{"formula": "Ga7Te10", "sg": "R32, rhombohedral", "case": "Te-site Pb (site 1 of 5), 1 out of 20", "xc": "SevenNet-l3i5 (machine-learned potential)", "substitution energy [eV]": 1.18}
{"formula": "Pb4SSe2Te", "sg": "P2/m, monoclinic", "case": "neutral Se-on-S antisite, 32-atom supercell, referenced to the pure elements", "xc": "SevenNet-0 (machine-learned potential)", "defect formation energy [eV]": -0.18}
{"formula": "gray tin (tin)", "case": "substitutional Fe impurity, 6.25% Fe doping", "xc": "BLYP", "remark": "doubtful", "spin polarisation near the Fermi level [%]": -22.00}
{"formula": "La2Pd4AuAl3", "sg": "P-4m2, tetragonal", "xc": "HSE06 hybrid DFT", "density of states within about 0.4 eV of the Fermi level [states/eV per atom]": 0.512}
{"formula": "YAgS2", "sg": "P-42_1m, tetragonal", "xc": "PET-OMat-S (machine-learned potential)", "bulk modulus [GPa]": 64}
{"formula": "Ba4Ir2AlGa", "sg": "Pm, monoclinic", "xc": "r2SCAN meta-GGA", "density of states within about 0.4 eV of the Fermi level [states/eV per atom]": 0.897, "energy of mixing from Ba2IrAl and Ba2IrGa in the R3m structure [meV/atom]": -0.858}
{"formula": "NbV2W3Mo6(010) slab", "sg": "Cmmm, orthorhombic", "case": "9.4 Å thick film", "xc": "DFT (PBEsol)", "surface energy [J/m2]": 3.82}
{"formula": "SrCoSi", "sg": "P4/nmm", "case": "(100) surface, 5.8 Å film", "xc": "HSE06 hybrid DFT", "work function [eV]": 2.57}
{"formula": "Li2Ba2ThS5(010) slab", "sg": "C2/m, monoclinic", "case": "8.4 Å thick film", "xc": "HSE06 hybrid DFT", "mean distance to the nearest neighbour [Å]": 2.539, "distance between the film's outermost nuclei [Å]": 7.192, "shortest distance between two atoms [Å]": 2.239}
{"formula": "Mg2RuGa3", "sg": "R-3m, rhombohedral", "case": "neutral Ga-on-Ru antisite, simulation box of 24 atoms", "xc": "DFT-LDA", "density of states within about 0.4 eV of the Fermi level [states/eV per atom]": 0.349}
{"formula": "HfTaNiSi2(010) slab", "sg": "C2/m, monoclinic", "case": "3.8 Å thick film", "xc": "r2SCAN+rVV10", "density of states within about 0.2 eV of the Fermi level [states/eV per atom]": 0.444}
{"formula": "Ni5Cu(110) slab", "sg": "P4/mmm, tetragonal", "case": "5.2 Å thick film", "xc": "r2SCAN+rVV10", "work function [eV]": 4.99}
{"formula": "HfSn2S4Se2", "sg": "C2/m, monoclinic", "xc": "BEEF-vdW", "remark": "doubtful", "hole mass (harmonic mean over directions) [m_e]": 0.386}
{"formula": "Zr4GaPN2", "sg": "P-6m2", "case": "neutral Ga-on-N antisite, 32-atom cell", "xc": "r2SCAN meta-GGA", "mean outward shift of the defect site's first shell of neighbours [Å]": 0.181, "largest shift of a host atom [Å]": 0.218}
{"formula": "chalcopyrite CdSnSb2", "xc": "GAM", "volume [Å³/atom]": 38.3}
{"formula": "Hf3Mn8Al", "sg": "P3m1, trigonal", "case": "neutral Hf-site vacancy (next to 4 Hf and 12 Mn), 36-atom supercell, referenced to the pure elements", "xc": "DFT-LDA", "remark": "doubtful: it includes the strain energy of another functional's geometry", "defect formation energy [eV]": 4.45}